Computed values

According to SCAN, a 2D form of SnO (tin monoxide) (Pmn21, No. 31) (2L) has an IP of 5.47 eV. In experiments on SnO (P4/nmm), the ionisation energy is 4.65 eV (film, p-type, measured in air, photoelectron spectroscopy in air).
At the MS2 level, MgGeN2 (magnesium germanium nitride) (P3m1, No. 156) (remark: doubtful: it includes the strain energy of another functional's geometry) shows a ΔHf of -0.44 eV/atom.
At the PBEsol level, a 2D form of ordered Hf0.5Zr0.5STe0.5Se0.5 (remark: doubtful: it includes the strain energy of another functional's geometry) shows a ΔHf of -1.29 eV/atom.
According to PBEsol, pyrite-type TiO2 (Pa-3) has a crystal density of 4.654 g/cm3, an average nearest-neighbor distance ⟨dNN⟩ of 1.980 Å, a lattice constant a of 4.849 Å and a mean interatomic distance between titanium and its 6 nearest neighbouring atoms of 1.980 Å. In experiments on TiO2 (rutile, P42/mnm), the density is 4.23 g/cm³ (natural mineral).
At the HSE06 level, Mg3GaAlO6 (R3m) shows a calculated max. energy gap near EF of 4.518 eV and a calculated E_gap (HOMO-LUMO) of 4.518 eV.
According to PBEsol, a substitutional In impurity at the Ca site in scheelite-type calcium selenate (site fraction 1/4) has a calculated max. energy gap near EF of 1.044 eV and a calculated E_gap (HOMO-LUMO) of 0.000 eV.
At the PBE level, the (11-20) face of K2PtC2 (P-3m1, No. 164) (7.8-Å-thick slab) shows a surface formation energy of 0.37 J m-2.
According to PBEsol, a substitutional B impurity at the Si site in ZnSnSi2O7 (C2, No. 5) (site fraction 1/6) has an energy of substitution of 3.85 eV.
According to PBE+D3(BJ), TiPBr (Pmmn, No. 59) has an electronic density of states near the Fermi level (within about 0.2 eV) of 0.211 states/eV per atom, a shear modulus (VRH average) of 29.76 GPa and an E_Hill of 69.65 GPa.
According to PW91, a neutral O vacancy (4-fold site) in InGaAl2O6 (R3) (40-atom cell, from the pure elements) (remark: doubtful: it includes the strain energy of another functional's geometry) has a formation enthalpy of 4.43 eV.
At the r2SCAN level, Ni6CuInAu4 (Pmm2, No. 25) (remark: doubtful: it includes the strain energy of another functional's geometry) shows a ΔE_mix vs. Pmm2 Ni6CuIn5 and Pmm2 Ni6CuAu5 of -21.68 meV atom⁻¹.
At the PBE level, a substitutional Si impurity at the Al site (next to 8 Al and 4 Mo) in NbMoAl6 (P4/mmm, No. 123) (site fraction 1/24) shows an electronic density of states near the Fermi level (within about 0.4 eV) of 0.360 states/eV per atom.
According to revPBE, ScCu2InO4 (P-3m1) has a calculated max. energy gap near EF of 0.873 eV and a calculated E_gap (HOMO-LUMO) of 0.873 eV.
According to HSE06@PBE, a sheet of Re3Se4Cl (P-1) (1 layer) has an IP of 6.71 eV.
At the PET-OMat-S (machine-learned potential) level, a substitutional Br impurity at the Cl site in CsCl (cesium chloride) (Pm-3m, No. 221) (site fraction 1/16) shows an energy of substitution of 0.43 eV.
According to PET-MAD-S 1.6 (machine-learned potential), Pt2Cu3 (R-3m) has an average volume per atom of 13.3 Å^3/atom.
At the r2SCAN+rVV10 level, a 2D form of ordered YBiSe1.5Te1.5 (Cm, No. 8) (1 monolayer) (remark: doubtful) shows an EA of 3.65 eV.
According to PBE, a neutral missing Si atom (site 1 of 2) in ordered Ge0.5Si2.5N4 (I-4, No. 82) (simulation box of 28 atoms) has a net magnetic moment of the simulation cell (spin only) of 4 μ_B.
According to r2SCAN, a substitutional C impurity at the N site in delta-tungsten mononitride (P-6m2, No. 187) (site fraction 1/18) has an energy of substitution of -0.57 eV.
At the PBE level, the (11-20) face of NiZnInSb (P3m1, No. 156) (6.4-Å-thick slab) shows a work function of 4.50 eV.
At the PBE level, a (001)-oriented film of MnP (manganese phosphide) (about 9 Å thick, with arsenic in place of the outermost phosphorus) shows an average nearest-neighbor distance ⟨dNN⟩ of 2.301 Å, a separation of the outermost nuclei along the surface normal of 8.478 Å and a nearest-neighbour distance from a substitution site to the rest of the slab of 2.458 Å.
At the PBE+D3(BJ) level, a 2D form of Bi2InSbS2Te4 (Pm, No. 6) (3L) shows a cleavage energy of 0.42 J m-2.
According to PBEsol, the (001) face of beta-cobalt (8.8-Å-thick slab) has an electronic density of states near the Fermi level (within about 0.2 eV) of 1.177 states/eV per atom, a spin polarisation in the vicinity of the Fermi level of -75.47 % and a highest spin moment of any atom of 1.823 μ_B.
At the r2SCAN+D3(BJ) level, the (010) face of β-LiAsSe2 (5.4-Å-thick slab) shows an IP of 5.49 eV.